Task: estimate the RPBE result for the (010) surface of Ge2SSe in Cm (5.8 Å film).
Answer: E_vac − E_CBM 4.0 eV

Task: estimate the DFT-r2SCAN result for thortveitite-type indium digermanate (110) in C2/m (5.2 Å film).
Answer: E_vac − E_CBM 5.4 eV

Q: What does DFT-r2SCAN give for In4NPAs2 (11-20) in R3m (6.1 Å film)?
A: The E_vac − E_CBM is 4.4 eV.

Task: estimate the PBE+D3(BJ) result for a sheet of Janus SnSSe (3 layers) (remark: doubtful).
Answer: E_vac − E_CBM 5.0 eV

Task: estimate the HSE06@PBE result for CaKCO3F (11-20) in P-6m2 (7.7 Å film).
Answer: E_vac − E_CBM 1.6 eV

Task: estimate the HSE06@PBE result for the (001) surface of SiGe in C2/m (20.1 Å film, hydrogen-capped).
Answer: E_vac − E_CBM 3.5 eV

Task: estimate the DFT-PBE result for Pb3SSeTe (11-20) in P3m1 (10.9 Å film).
Answer: E_vac − E_CBM 3.9 eV

Task: estimate the HSE06@PBE result for the (001) surface of MgC2 in I4/mmm (14.1 Å film).
Answer: E_vac − E_CBM 4.3 eV

Task: estimate the PBE+D3(BJ) result for a sheet of SnHfS4 in P2/m (1 layer).
Answer: E_vac − E_CBM 6.2 eV

Task: estimate the DFT (LDA) result for ordered In0.5Al0.5N (11-20) in P3m1 (5.0 Å film).
Answer: E_vac − E_CBM 4.6 eV

Q: What does DFT-PBEsol give for the (10-10) surface of 2H-SiC in P63mc (13.3 Å film, hydrogen-capped)?
A: The E_vac − E_CBM is 2.5 eV.

Q: What does RPBE+D3 give for the (010) surface of In2Al2N3P in Cm (3.5 Å film)?
A: The E_vac − E_CBM is 3.3 eV.

Task: estimate the HSE06@PBE result for scheelite-type zirconium(IV) silicate (001) (10.5 Å film).
Answer: E_vac − E_CBM 2.5 eV

Q: What does DFT-PBE give for a sheet of Mo2WS2Se4?
A: The E_vac − E_CBM is 3.9 eV.

Task: estimate the DFT-r2SCAN result for a sheet of BN (boron nitride) in P-6m2 (4 layers) (remark: doubtful).
Answer: E_vac − E_CBM 1.2 eV
Measurements on BN (cubic, F-43m) find an electron affinity of -0.3 eV.

Q: What does HSE06+D3(BJ) give for rock-salt lithium chloride (110) (3.6 Å film)?
A: The E_vac − E_CBM is 1.5 eV.